mBJ gives Sr2HfSnO6 (C2/m) (remark: doubtful) a harmonic average of the effective mass of holes over crystal directions of 2.323 m0. GFN1-xTB (tight binding) predicts that GeC5 (P3m1, #156) (+2.4% (0001) biaxial strain, out-of-plane dimension fixed) has a harmonic average of the effective mass of holes over crystal directions of 0.718 m0, an energy relative to the unstrained structure of 20.53 meV per atom and a mean in-plane normal stress in the tension-positive convention of 17.13 GPa. DFT (PBE) predicts that Lu4O3Te3 (Cm) has a harmonic average of the effective mass of holes over crystal directions of 0.312 m0. DFT (PBEsol) predicts that BaO6BrCl (Cc, #9) (remark: doubtful) has a harmonic average of the effective mass of holes over crystal directions of 5.334 m0. DFT-LDA gives ScAgBr4 (P2/m, #10) (under uniaxial strain of -2.4% in the [001] direction) a harmonic average of the effective mass of holes over crystal directions of 0.957 m0. optB88-vdW predicts that Rb4MoS4 (P-43m) has a harmonic average of the effective mass of holes over crystal directions of 2.075 m0 and a maximum spin magnetic moment on a single atom of 1.335 μB. PBE+D3 predicts that BiSb3Se4Te2 (Pm, #6) (+3% biaxial strain parallel to (001)) (remark: doubtful: the gap is so narrow that the bands may be inverted) has a harmonic average of the effective mass of holes over crystal directions of 0.127 m0. DFT-LDA predicts that Ca2AlTaO6 (I4/m, #87) (remark: doubtful) has a harmonic average of the effective mass of holes over crystal directions of 1.971 m0.